Calculated properties

α-cristobalite SiO2(101) with 4.9 single silanols per nm², O atom (in ClHOSb; bonded to H and Sb; accepting an H bond from O, donating an H bond to O) of the adsorbed product of the step O-SbCl2* + H2O → O-SbCl(OH)* + HCl (earlier: SbCl3 binds at O-H and loses Cl as HCl), coverage 0.61 per nm² by r2SCAN on r2SCAN+rVV10 geometries (remark: the product may have lower forms; less sure, as electrons probably drifted into a level that the hole pulls down) → Bader charge of O with the core hole (hole charge included) -0.80 e, extra electrons in the adsorbate's Bader volumes with the core hole relative to the ground state (overestimate of charge transfer) 0.16
m-HfO2, Zr_Hf–S_O center, charge 0, on the O site with 3 Hf at 2.04 to 2.14 Å by r²SCAN → net atomic charge from Bader analysis for one O atom 3.2 Å from the center of the defect -1.35 e, net atomic charge from Bader analysis for one O atom 3.3 Å from the center of the defect -1.35 e, net atomic charge from Bader analysis for one Hf atom 3.5 Å from the center of the defect 2.65 e, ⟨q_Bader⟩ over 2 O atoms at 3.5 Å from the defect centre -1.35 e, net atomic charge from Bader analysis for one O atom 3.7 Å from the center of the defect -1.30 e, net atomic charge from Bader analysis for one O atom 3.8 Å from the center of the defect -1.35 e
HfZrO4 (Pc), W on Hf's site next to Y on Zr's site, polar orthorhombic phase, Hf and Zr in alternate (001) planes, charge +1, atom: O with 1 W at 1.90 Å, 1 Y at 2.22 Å and 1 Zr at 2.23 Å, 1.9 Å from the defect by r²SCAN → QTAIM atomic charge of O in the ground state -1.20 e, Bader charge difference Δq of O (defective minus pristine crystal) 0.12 e
beta-Ga2O3 (C2/m), In on Ga's site next to a vacancy of Ga, charge -3, on the Ga site with 4 O at 1.84 to 1.87 Å, the Ga site with 4 O at 1.84 to 1.87 Å, the Ga site with 4 O at 1.84 to 1.87 Å and the Ga site with 6 O at 1.94 to 2.08 Å, atom: O with 3 Ga at 1.98 to 2.02 Å and 1 In at 2.11 Å, 1.9 Å from the defect by r²SCAN → QTAIM atomic charge of O in the ground state -1.32 e, Bader charge difference Δq of O (defective minus pristine crystal) -0.01 e
fluorinated wurtzite-phase ZnO(10-10) carrying 11.9 F/nm², O atom (in C5H7O2; bonded to C, and to 2 Zn of the surface) of reacted acetylacetone (enol) (split into C5H7O2 (on Zn) and H (on O)), coverage 0.75 per nm² by r2SCAN on r2SCAN+rVV10 geometries (remark: the surface is metastable, as it has a lower form; other products may be lower) → Q_Bader of O (ground state) -1.25 e, Bader charge of O with the core hole (hole charge included) -0.76 e, extra electrons in the adsorbate's Bader volumes with the core hole relative to the ground state (overestimate of charge transfer) 0.22
bare, unpassivated (1-102) surface of the α polymorph of Al2O3, O atom (bonded to H and C, and to Al of the surface; donating an H bond to O) of intact adsorbed MeOH, coverage 0.82 per nm² by r2SCAN on r2SCAN+rVV10 geometries → Q_Bader of O (ground state) -1.32 e, Bader charge of O with the core hole (hole charge included) -0.79 e, extra electrons in the adsorbate's Bader volumes with the core hole relative to the ground state (overestimate of charge transfer) 0.18
clean Ta(110), O atom (in CO; bonded to C, and to 2 Ta of the surface) of the adsorbed product of the step W(CO)5* → W(CO)4* + CO* (earlier: W(CO)6 dissociates at its bond to CO), coverage 0.81 per nm² by r2SCAN on r2SCAN+rVV10 geometries (remark: the product may have lower forms) → Q_Bader of O (ground state) -1.18 e, Bader charge of O with the core hole (hole charge included) -0.77 e, extra electrons in the adsorbate's Bader volumes with the core hole relative to the ground state (overestimate of charge transfer) 0.83
monoclinic ZrO2 (P21/c), Nb on Zr's site next to Y on Zr's site, charge 0 by r²SCAN → net Bader charge of one oxygen atom located 3.0 Å from the center of the defect, for the lower-valued of 2 kinds of site there -1.37 e, partial charge q from Bader analysis of one O atom 3.0 Å away from the defect center, the higher in signed value of 2 types there -1.26 e, net atomic charge from Bader analysis for one O atom 3.3 Å from the center of the defect -1.37 e, ⟨q_Bader⟩ over 2 O atoms at 3.8 Å from the defect centre -1.35 e, net atomic charge from Bader analysis for one O atom 4.0 Å from the center of the defect -1.32 e, net atomic charge from Bader analysis for one O atom 4.2 Å from the center of the defect -1.36 e
hexagonal La2O3(0001) hydroxylated to 10.0 OH groups/nm², surface O atom (bonded to 3 La, and to Al of the adsorbate; 0.7 Å below the adsorbate-free surface's top heavy atom) beside the adsorbed product of the step O-H* + AlMe2(OiPr) → O-AlMe(OiPr)* + CH4, coverage 0.83 per nm² by r2SCAN on r2SCAN+rVV10 geometries (remark: one of several forms of this termination; the surface is metastable, as it has a lower form; the product may have lower forms; a little less sure, as it converged slowly) → Bader charge of O with the core hole (hole charge included) -0.90 e
cubic Y2O3, Si_Y–Al_Y center, charge +1, on the Y site with 6 O at 2.28 Å and the Y site with 6 O at 2.25 to 2.33 Å by r²SCAN → net atomic charge from Bader analysis for one O atom 3.8 Å from the center of the defect -1.54 e, ⟨q_Bader⟩ over 2 Y atoms at 4.6 Å from the defect centre 2.20 e, net atomic charge from Bader analysis for one Y atom 5.2 Å from the center of the defect 2.19 e, net atomic charge from Bader analysis for one Y atom 5.3 Å from the center of the defect 2.20 e